DFT results

Compound	Space group	System	Functional	Result
triclinic GaMo3O36Sc17	P1, No. 1	-	r2SCANh	net magnetic moment μ 0.00 μB per atom
tetragonal HfSbZr(001) surface	I4/mmm, No. 139	sites: 2	RPA, on RPBE's structures	E_ads^RPA(CO) -0.89 eV